Simulation summary

DFT (r2SCAN) gives Ga on the Zn site (next to 2 S and 2 Se) in Zn3SSeTe (C2) (1 in 15) a cell spin magnetic moment of 0.923 Bohr magnetons and a largest local spin magnetic moment μ_spin of 0.255 Bohr magnetons.
DFT (PBEsol) gives the neutral Al vacancy (site 1 of 3) in In2Ga2Al3N7 (R3m) (42-atom cell) a cell spin magnetic moment of 3 Bohr magnetons and a largest local spin magnetic moment μ_spin of 0.510 Bohr magnetons.
DFT (r2SCAN) gives In on the Mn site (site 2 of 2) in manganese antimony telluride (MnSb2Te4) (P-1) (1 in 4) (remark: not the ground state; doubtful: the moment doesn't fit the electron count, so bands are partly filled on this k-mesh) a cell spin magnetic moment of 14.67 Bohr magnetons and a largest local spin magnetic moment μ_spin of 4.275 Bohr magnetons.
r2SCANh predicts that Ag substituting for Cd in CdSnGe2O7 (Imma) (1 in 4) has a cell spin magnetic moment of 1 Bohr magnetons and a largest local spin magnetic moment μ_spin of 0.477 Bohr magnetons.